[transition-state theory with Eckart tunneling on PW6B95-D3(BJ)//ωB97X-D3(BJ)] gas-phase protolysis Ru(CH3)Cp(CO)2 + CH3OH → Ru(CH3O)(CH3)(CO)2 + CpH (remark: the same calculation in ωB97M-V missed its lab check on rates): log10 of the high-pressure-limit rate constant (cm³ molecule⁻¹ s⁻¹) at 100 °C = -33.3, log10 of the high-pressure-limit rate constant (cm³ molecule⁻¹ s⁻¹) at 200 °C = -29.2, log10 of the high-pressure-limit rate constant (cm³ molecule⁻¹ s⁻¹) at 300 °C = -26.6, log10 of the high-pressure-limit rate constant (cm³ molecule⁻¹ s⁻¹) at 400 °C = -24.7
[transition-state theory with Eckart tunneling on PBE0-D3(BJ)//ωB97X-D3(BJ)] the gas-phase protolysis Ga(C2H5)F2 + HF → GaF3 + C2H6 (remark: the same calculation in ωB97M-V missed its lab check on rates): log10 of the high-pressure-limit rate constant (cm³ molecule⁻¹ s⁻¹) at 100 °C = -19.1, log10 of the high-pressure-limit rate constant (cm³ molecule⁻¹ s⁻¹) at 200 °C = -17.9, log10 of the high-pressure-limit rate constant (cm³ molecule⁻¹ s⁻¹) at 300 °C = -17.0, log10 of the high-pressure-limit rate constant (cm³ molecule⁻¹ s⁻¹) at 400 °C = -16.4
[transition-state theory with Eckart tunneling on r2SCAN-D4//ωB97X-D3(BJ)] exchange reaction MoF6(g) + GeH4(g) → MoHF5(g) + GeH3F(g) (remark: not checked against measurements): log10 of the high-pressure-limit rate constant (cm³ molecule⁻¹ s⁻¹) at 100 °C = -29.2, log10 of the high-pressure-limit rate constant (cm³ molecule⁻¹ s⁻¹) at 200 °C = -25.7, log10 of the high-pressure-limit rate constant (cm³ molecule⁻¹ s⁻¹) at 300 °C = -23.4, log10 of the high-pressure-limit rate constant (cm³ molecule⁻¹ s⁻¹) at 400 °C = -21.8
[transition-state theory with Eckart tunneling on CCSD(T)//ωB97X-D3(BJ)] gas-phase reaction TiBr2Cl2 + HCl → TiBrCl3 + HBr (remark: the same calculation in ωB97M-V missed its lab check on rates; its basis overbinds saddles with such heavy atoms, so the barrier is probably too low): log10 of the high-pressure-limit rate constant (cm³ molecule⁻¹ s⁻¹) at 100 °C = -22.0, log10 of the high-pressure-limit rate constant (cm³ molecule⁻¹ s⁻¹) at 200 °C = -20.0, log10 of the high-pressure-limit rate constant (cm³ molecule⁻¹ s⁻¹) at 300 °C = -18.7, log10 of the high-pressure-limit rate constant (cm³ molecule⁻¹ s⁻¹) at 400 °C = -17.8
[transition-state theory with Eckart tunneling on r2SCAN-D4//ωB97X-D3(BJ)] gas-phase protolysis Pt(MeCp)(CH3)I2 + HI → Pt(MeCp)I3 + CH4 (remark: the same calculation in ωB97M-V missed its lab check on rates): log10 of the high-pressure-limit rate constant (cm³ molecule⁻¹ s⁻¹) at 100 °C = -30.9, log10 of the high-pressure-limit rate constant (cm³ molecule⁻¹ s⁻¹) at 200 °C = -27.3, log10 of the high-pressure-limit rate constant (cm³ molecule⁻¹ s⁻¹) at 300 °C = -25.0, log10 of the high-pressure-limit rate constant (cm³ molecule⁻¹ s⁻¹) at 400 °C = -23.3
[transition-state theory with Eckart tunneling on PW6B95-D3(BJ)//ωB97X-D3(BJ)] the gas-phase abstraction Ta(N(CH3)2)5 + H → Ta(CH3NCH2)(N(CH3)2)4 + H2 (remark: not checked against measurements): log10 of the high-pressure-limit rate constant (cm³ molecule⁻¹ s⁻¹) at 100 °C = -10.8, log10 of the high-pressure-limit rate constant (cm³ molecule⁻¹ s⁻¹) at 200 °C = -10.7, log10 of the high-pressure-limit rate constant (cm³ molecule⁻¹ s⁻¹) at 300 °C = -10.7, log10 of the high-pressure-limit rate constant (cm³ molecule⁻¹ s⁻¹) at 400 °C = -10.6
[transition-state theory with Eckart tunneling on r2SCAN-D4//ωB97X-D3(BJ)] the gas-phase protolysis TiI4 + CH3CH2OH → Ti(CH3CH2O)I3 + HI (remark: the same calculation in ωB97M-V missed its lab check on rates): log10 of the high-pressure-limit rate constant (cm³ molecule⁻¹ s⁻¹) at 100 °C = -15.5, log10 of the high-pressure-limit rate constant (cm³ molecule⁻¹ s⁻¹) at 200 °C = -15.2, log10 of the high-pressure-limit rate constant (cm³ molecule⁻¹ s⁻¹) at 300 °C = -15.0, log10 of the high-pressure-limit rate constant (cm³ molecule⁻¹ s⁻¹) at 400 °C = -14.9
[transition-state theory with Eckart tunneling on r2SCAN-D4//ωB97X-D3(BJ)] gas-phase protonolysis Al(CH3CH(CH3)O)(CH3)(OH) + H2O → Al(CH3CH(CH3)O)(OH)2 + CH4 (remark: the same calculation in ωB97M-V missed its lab check on rates): log10 of the high-pressure-limit rate constant (cm³ molecule⁻¹ s⁻¹) at 100 °C = -11.4, log10 of the high-pressure-limit rate constant (cm³ molecule⁻¹ s⁻¹) at 200 °C = -11.9, log10 of the high-pressure-limit rate constant (cm³ molecule⁻¹ s⁻¹) at 300 °C = -12.2, log10 of the high-pressure-limit rate constant (cm³ molecule⁻¹ s⁻¹) at 400 °C = -12.3
[transition-state theory with Eckart tunneling on PBE0-D3(BJ)//ωB97X-D3(BJ)] gas-phase protolysis Ru(Me-amd)2(CO)2 + (CH3)2NNH2 → Ru(CH3N(CH3)NH)(Me-amd)(CO)2 + HMe-amd, HMe-amd: N,N'-dimethylacetamidine, Me-amd: N,N'-dimethylacetamidinate (remark: the same calculation in ωB97M-V missed its lab check on rates; overstated, as the saddle lies below the reactants): log10 of the high-pressure-limit rate constant (cm³ molecule⁻¹ s⁻¹) at 100 °C = -16.4, log10 of the high-pressure-limit rate constant (cm³ molecule⁻¹ s⁻¹) at 200 °C = -14.8, log10 of the high-pressure-limit rate constant (cm³ molecule⁻¹ s⁻¹) at 300 °C = -14.3, log10 of the high-pressure-limit rate constant (cm³ molecule⁻¹ s⁻¹) at 400 °C = -14.5
[transition-state theory with Eckart tunneling on ωB97M-V//ωB97X-D3(BJ)] reaction of Cu(dmap)2 with OH in the gas phase to form Cu(CH3N(CH2)CH2CH(CH3)O)(dmap) + H2O, dmap: 1-dimethylamino-2-propoxide (remark: not checked against measurements; spin-contaminated; overstated, as the saddle lies below the reactants): log10 of the high-pressure-limit rate constant (cm³ molecule⁻¹ s⁻¹) at 100 °C = -12.4, log10 of the high-pressure-limit rate constant (cm³ molecule⁻¹ s⁻¹) at 200 °C = -12.7, log10 of the high-pressure-limit rate constant (cm³ molecule⁻¹ s⁻¹) at 300 °C = -12.9, log10 of the high-pressure-limit rate constant (cm³ molecule⁻¹ s⁻¹) at 400 °C = -13.1
[transition-state theory with Eckart tunneling on PBE0-D3(BJ)//ωB97X-D3(BJ)] gas-phase reaction CoCp(CO)2 + SiH(OSiH3)3 → CoH(CO)2 + Si(OSiH3)3(cyclo[CHCHCHCHCH]), second reactant: a molecular model of a hydride; surface modeled: silica (remark: not checked against measurements; needs a change of spin, so may be far slower; another path, which needs no crossing of spins, may set the rate): log10 of the high-pressure rate constant k∞ (cm³ molecule⁻¹ s⁻¹) on the triplet potential energy surface at T = 100 °C = -33.5, log10 of the high-pressure rate constant k∞ (cm³ molecule⁻¹ s⁻¹) on the triplet potential energy surface at T = 200 °C = -29.7, log10 of the high-pressure rate constant k∞ (cm³ molecule⁻¹ s⁻¹) on the triplet potential energy surface at T = 300 °C = -27.1, log10 of the high-pressure rate constant k∞ (cm³ molecule⁻¹ s⁻¹) on the triplet potential energy surface at T = 400 °C = -25.3
[transition-state theory with Eckart tunneling on PBE0-D3(BJ)//ωB97X-D3(BJ)] exchange reaction MoCl4(g) + GeH4(g) → MoHCl3(g) + GeH3Cl(g) (remark: not checked against measurements): log10 of the high-pressure-limit rate constant (cm³ molecule⁻¹ s⁻¹) at 100 °C = -27.1, log10 of the high-pressure-limit rate constant (cm³ molecule⁻¹ s⁻¹) at 200 °C = -24.1, log10 of the high-pressure-limit rate constant (cm³ molecule⁻¹ s⁻¹) at 300 °C = -22.1, log10 of the high-pressure-limit rate constant (cm³ molecule⁻¹ s⁻¹) at 400 °C = -20.6
[transition-state theory with Eckart tunneling on PBE0-D3(BJ)//ωB97X-D3(BJ)] gas-phase ligand exchange Pt(MeCp)(CH3)3 + Al(C2H5)3 → Pt(C2H5)(MeCp)(CH3)2 + Al(C2H5)2(CH3) (remark: not checked against measurements; a lower saddle may exist): log10 of the high-pressure-limit rate constant (cm³ molecule⁻¹ s⁻¹) at 100 °C = -27.0, log10 of the high-pressure-limit rate constant (cm³ molecule⁻¹ s⁻¹) at 200 °C = -25.0, log10 of the high-pressure-limit rate constant (cm³ molecule⁻¹ s⁻¹) at 300 °C = -23.6, log10 of the high-pressure-limit rate constant (cm³ molecule⁻¹ s⁻¹) at 400 °C = -22.6
[transition-state theory with Eckart tunneling on r2SCAN-D4//ωB97X-D3(BJ)] gas-phase silylation Ti(N(CH3)2)2Cl2 + Si2H6 → Ti(N(CH3)2)(SiH3)Cl2 + SiH3N(CH3)2 (remark: not checked against measurements): log10 of the high-pressure-limit rate constant (cm³ molecule⁻¹ s⁻¹) at 100 °C = -32.1, log10 of the high-pressure-limit rate constant (cm³ molecule⁻¹ s⁻¹) at 200 °C = -28.8, log10 of the high-pressure-limit rate constant (cm³ molecule⁻¹ s⁻¹) at 300 °C = -26.6, log10 of the high-pressure-limit rate constant (cm³ molecule⁻¹ s⁻¹) at 400 °C = -25.0
[transition-state theory with Eckart tunneling on ωB97M-V//ωB97X-D3(BJ)] bimolecular gas-phase abstraction step GeH3 + RhCl3 → GeH3Cl + RhCl2 (remark: not checked against measurements; in ωB97M-V at 300 °C it's limited by collisions, so only an upper bound; a ground state's spin is unsure; needs a change of spin, so may be far slower; overstated, as the saddle lies below the reactants): log_10(k/cm³ molecule⁻¹ s⁻¹) for the S = 1/2 pathway at 100 °C and p → ∞ = -9.5, log_10(k/cm³ molecule⁻¹ s⁻¹) for the S = 1/2 pathway at 200 °C and p → ∞ = -9.5, log_10(k/cm³ molecule⁻¹ s⁻¹) for the S = 1/2 pathway at 300 °C and p → ∞ = -9.4, log_10(k/cm³ molecule⁻¹ s⁻¹) for the S = 1/2 pathway at 400 °C and p → ∞ = -9.4
[transition-state theory with Eckart tunneling on CCSD(T)//ωB97X-D3(BJ)] exchange reaction MoH2Cl2(g) + BH3(g) → MoH3Cl(g) + BH2Cl(g) (remark: not checked against measurements; in ωB97M-V at 300 °C it's limited by the products' separation, so only an upper bound; overstated, as the saddle lies below the reactants; the pair may be trapped as a complex; its basis overbinds saddles with such heavy atoms, so the barrier is probably too low): log10 of the high-pressure-limit rate constant (cm³ molecule⁻¹ s⁻¹) at 100 °C = -17.2, log10 of the high-pressure-limit rate constant (cm³ molecule⁻¹ s⁻¹) at 200 °C = -15.4, log10 of the high-pressure-limit rate constant (cm³ molecule⁻¹ s⁻¹) at 300 °C = -14.3, log10 of the high-pressure-limit rate constant (cm³ molecule⁻¹ s⁻¹) at 400 °C = -13.4
[transition-state theory with Eckart tunneling on PW6B95-D3(BJ)//ωB97X-D3(BJ)] the gas-phase protolysis MoClF3 + HF → MoF4 + HCl (remark: the same calculation in ωB97M-V missed its lab check on rates): log10 of the high-pressure-limit rate constant (cm³ molecule⁻¹ s⁻¹) at 100 °C = -19.1, log10 of the high-pressure-limit rate constant (cm³ molecule⁻¹ s⁻¹) at 200 °C = -17.8, log10 of the high-pressure-limit rate constant (cm³ molecule⁻¹ s⁻¹) at 300 °C = -16.9, log10 of the high-pressure-limit rate constant (cm³ molecule⁻¹ s⁻¹) at 400 °C = -16.3
[transition-state theory with Eckart tunneling on PW6B95-D3(BJ)//ωB97X-D3(BJ)] gas-phase reaction of Al(N(CH3)2)3 with atomic oxygen to form Al(CH3NCH2)(N(CH3)2)2 and OH (remark: in ωB97M-V at 300 °C it's limited by collisions, so only an upper bound; overstated, as the saddle lies below the reactants; the pair may be trapped as a complex): log10 of the high-pressure-limit rate constant (cm³ molecule⁻¹ s⁻¹) at 100 °C = -9.2, log10 of the high-pressure-limit rate constant (cm³ molecule⁻¹ s⁻¹) at 200 °C = -9.2, log10 of the high-pressure-limit rate constant (cm³ molecule⁻¹ s⁻¹) at 300 °C = -9.1, log10 of the high-pressure-limit rate constant (cm³ molecule⁻¹ s⁻¹) at 400 °C = -9.1
[transition-state theory with Eckart tunneling on PW6B95-D3(BJ)//ωB97X-D3(BJ)] gas-phase reaction SiH2ClNH2 + NH3 → SiH2(NH2)2 + HCl (remark: the same calculation in ωB97M-V missed its lab check on rates): log10 of the high-pressure-limit rate constant (cm³ molecule⁻¹ s⁻¹) at 100 °C = -19.4, log10 of the high-pressure-limit rate constant (cm³ molecule⁻¹ s⁻¹) at 200 °C = -18.1, log10 of the high-pressure-limit rate constant (cm³ molecule⁻¹ s⁻¹) at 300 °C = -17.3, log10 of the high-pressure-limit rate constant (cm³ molecule⁻¹ s⁻¹) at 400 °C = -16.7
[transition-state theory with Eckart tunneling on r2SCAN-D4//ωB97X-D3(BJ)] gas-phase protolysis Ti(N(CH3)2)3Cp + N2H4 → Ti(N(CH3)2)3(NH2NH) + CpH (remark: the same calculation in ωB97M-V missed its lab check on rates; part of the path wasn't followed, so the barrier may be higher): log10 of the high-pressure-limit rate constant (cm³ molecule⁻¹ s⁻¹) at 100 °C = -22.2, log10 of the high-pressure-limit rate constant (cm³ molecule⁻¹ s⁻¹) at 200 °C = -20.7, log10 of the high-pressure-limit rate constant (cm³ molecule⁻¹ s⁻¹) at 300 °C = -19.6, log10 of the high-pressure-limit rate constant (cm³ molecule⁻¹ s⁻¹) at 400 °C = -18.9
[transition-state theory with Eckart tunneling on PBE0-D3(BJ)//ωB97X-D3(BJ)] gas-phase ligand exchange TaH3Cp2 + Zn(C2H5)2 → TaH2(C2H5)Cp2 + ZnH(C2H5) (remark: not checked against measurements; part of the path wasn't followed, so the barrier may be higher): log10 of the high-pressure-limit rate constant (cm³ molecule⁻¹ s⁻¹) at 100 °C = -28.7, log10 of the high-pressure-limit rate constant (cm³ molecule⁻¹ s⁻¹) at 200 °C = -26.1, log10 of the high-pressure-limit rate constant (cm³ molecule⁻¹ s⁻¹) at 300 °C = -24.3, log10 of the high-pressure-limit rate constant (cm³ molecule⁻¹ s⁻¹) at 400 °C = -23.1
[transition-state theory with Eckart tunneling on PW6B95-D3(BJ)//ωB97X-D3(BJ)] the gas-phase protolysis GeClF3 + HF → GeF4 + HCl (remark: the same calculation in ωB97M-V missed its lab check on rates): log10 of the high-pressure-limit rate constant (cm³ molecule⁻¹ s⁻¹) at 100 °C = -26.3, log10 of the high-pressure-limit rate constant (cm³ molecule⁻¹ s⁻¹) at 200 °C = -23.5, log10 of the high-pressure-limit rate constant (cm³ molecule⁻¹ s⁻¹) at 300 °C = -21.7, log10 of the high-pressure-limit rate constant (cm³ molecule⁻¹ s⁻¹) at 400 °C = -20.4
[transition-state theory with Eckart tunneling on r2SCAN-D4//ωB97X-D3(BJ)] gas-phase ligand exchange SiH(N(CH3)2)3 + Zn(C2H5)2 → SiH(CH2CH3)(N(CH3)2)2 + Zn(N(CH3)2)(C2H5) (remark: not checked against measurements): log10 of the high-pressure-limit rate constant (cm³ molecule⁻¹ s⁻¹) at 100 °C = -29.5, log10 of the high-pressure-limit rate constant (cm³ molecule⁻¹ s⁻¹) at 200 °C = -26.9, log10 of the high-pressure-limit rate constant (cm³ molecule⁻¹ s⁻¹) at 300 °C = -25.2, log10 of the high-pressure-limit rate constant (cm³ molecule⁻¹ s⁻¹) at 400 °C = -24.0
[transition-state theory with Eckart tunneling on CCSD(T)//ωB97X-D3(BJ)] exchange reaction NbHCl4(g) + SiH4(g) → NbH2Cl3(g) + SiH3Cl(g) (remark: not checked against measurements; its basis overbinds saddles with such heavy atoms, so the barrier is probably too low): log10 of the high-pressure-limit rate constant (cm³ molecule⁻¹ s⁻¹) at 100 °C = -25.5, log10 of the high-pressure-limit rate constant (cm³ molecule⁻¹ s⁻¹) at 200 °C = -23.0, log10 of the high-pressure-limit rate constant (cm³ molecule⁻¹ s⁻¹) at 300 °C = -21.3, log10 of the high-pressure-limit rate constant (cm³ molecule⁻¹ s⁻¹) at 400 °C = -20.1
[transition-state theory with Eckart tunneling on PBE0-D3(BJ)//ωB97X-D3(BJ)] the gas-phase abstraction Co(Me-amd)2 + CH3 → Co(CH3NC(CH3)NCH2)(Me-amd) + CH4, Me-amd: N,N'-dimethylacetamidinate (remark: not checked against measurements): log10 of the high-pressure-limit rate constant (cm³ molecule⁻¹ s⁻¹) at 100 °C = -19.3, log10 of the high-pressure-limit rate constant (cm³ molecule⁻¹ s⁻¹) at 200 °C = -18.2, log10 of the high-pressure-limit rate constant (cm³ molecule⁻¹ s⁻¹) at 300 °C = -17.4, log10 of the high-pressure-limit rate constant (cm³ molecule⁻¹ s⁻¹) at 400 °C = -16.8
[transition-state theory with Eckart tunneling on ωB97M-V//ωB97X-D3(BJ)] the gas-phase protolysis Ni(CH2CHCH2)Cp + PH3 → Ni(PH2)Cp + CH3CHCH2 (remark: this method missed its lab check on rates; needs a change of spin, so may be far slower): log₁₀ k∞ at 100 °C (singlet PES, k∞ in cm³ molec⁻¹ s⁻¹) = -24.9, log₁₀ k∞ at 200 °C (singlet PES, k∞ in cm³ molec⁻¹ s⁻¹) = -22.7, log₁₀ k∞ at 300 °C (singlet PES, k∞ in cm³ molec⁻¹ s⁻¹) = -21.1, log₁₀ k∞ at 400 °C (singlet PES, k∞ in cm³ molec⁻¹ s⁻¹) = -19.9
[transition-state theory with Eckart tunneling on r2SCAN-D4//ωB97X-D3(BJ)] gas-phase ligand metathesis Sb(N(CH3)2)3 + SiH2Cl2 ⟶ Sb(N(CH3)2)2Cl + SiH2ClN(CH3)2 (remark: not checked against measurements; part of the path wasn't followed, so the barrier may be higher; a lower saddle may exist; overstated, as the saddle lies below the reactants): log10 of the high-pressure-limit rate constant (cm³ molecule⁻¹ s⁻¹) at 100 °C = -18.3, log10 of the high-pressure-limit rate constant (cm³ molecule⁻¹ s⁻¹) at 200 °C = -17.9, log10 of the high-pressure-limit rate constant (cm³ molecule⁻¹ s⁻¹) at 300 °C = -17.6, log10 of the high-pressure-limit rate constant (cm³ molecule⁻¹ s⁻¹) at 400 °C = -17.4
[transition-state theory with Eckart tunneling on PBE0-D3(BJ)//ωB97X-D3(BJ)] the gas-phase ligand exchange Al(CH3)2Cl + GeH4 → AlH(CH3)Cl + GeH3CH3 (remark: not checked against measurements): log10 of the high-pressure-limit rate constant (cm³ molecule⁻¹ s⁻¹) at 100 °C = -29.5, log10 of the high-pressure-limit rate constant (cm³ molecule⁻¹ s⁻¹) at 200 °C = -26.2, log10 of the high-pressure-limit rate constant (cm³ molecule⁻¹ s⁻¹) at 300 °C = -24.0, log10 of the high-pressure-limit rate constant (cm³ molecule⁻¹ s⁻¹) at 400 °C = -22.4
[transition-state theory with Eckart tunneling on PBE0-D3(BJ)//ωB97X-D3(BJ)] the gas-phase protolysis BCl2OH + H2O → BCl(OH)2 + HCl (remark: the same calculation in ωB97M-V missed its lab check on rates): log10 of the high-pressure-limit rate constant (cm³ molecule⁻¹ s⁻¹) at 100 °C = -18.9, log10 of the high-pressure-limit rate constant (cm³ molecule⁻¹ s⁻¹) at 200 °C = -17.8, log10 of the high-pressure-limit rate constant (cm³ molecule⁻¹ s⁻¹) at 300 °C = -17.0, log10 of the high-pressure-limit rate constant (cm³ molecule⁻¹ s⁻¹) at 400 °C = -16.4
[transition-state theory with Eckart tunneling on r2SCAN-D4//ωB97X-D3(BJ)] bimolecular gas-phase abstraction step SiCl3 + MoCl4 → SiCl4 + MoCl3 (remark: not checked against measurements; overstated, as the saddle lies below the reactants): log10 of the high-pressure-limit rate constant (cm³ molecule⁻¹ s⁻¹) at 100 °C = -15.7, log10 of the high-pressure-limit rate constant (cm³ molecule⁻¹ s⁻¹) at 200 °C = -15.7, log10 of the high-pressure-limit rate constant (cm³ molecule⁻¹ s⁻¹) at 300 °C = -15.6, log10 of the high-pressure-limit rate constant (cm³ molecule⁻¹ s⁻¹) at 400 °C = -15.6
[transition-state theory with Eckart tunneling on PBE0-D3(BJ)//ωB97X-D3(BJ)] gas-phase reaction Sn(CH3)3(NH2) + NH3 → Sn(CH3)2(NH2)2 + CH4 (remark: the same calculation in ωB97M-V missed its lab check on rates): log10 of the high-pressure-limit rate constant (cm³ molecule⁻¹ s⁻¹) at 100 °C = -34.8, log10 of the high-pressure-limit rate constant (cm³ molecule⁻¹ s⁻¹) at 200 °C = -30.4, log10 of the high-pressure-limit rate constant (cm³ molecule⁻¹ s⁻¹) at 300 °C = -27.4, log10 of the high-pressure-limit rate constant (cm³ molecule⁻¹ s⁻¹) at 400 °C = -25.3
[transition-state theory with Eckart tunneling on PW6B95-D3(BJ)//ωB97X-D3(BJ)] the gas-phase ligand exchange TaH3Cl2 + SiH4 → TaH4Cl + SiH3Cl (remark: not checked against measurements): log10 of the high-pressure-limit rate constant (cm³ molecule⁻¹ s⁻¹) at 100 °C = -25.7, log10 of the high-pressure-limit rate constant (cm³ molecule⁻¹ s⁻¹) at 200 °C = -22.3, log10 of the high-pressure-limit rate constant (cm³ molecule⁻¹ s⁻¹) at 300 °C = -20.6, log10 of the high-pressure-limit rate constant (cm³ molecule⁻¹ s⁻¹) at 400 °C = -19.6